[DFT-r2SCAN] monoclinic PbNb₈O₂₁ (P2/c): shear modulus = 60 GPa, Young's modulus = 155 GPa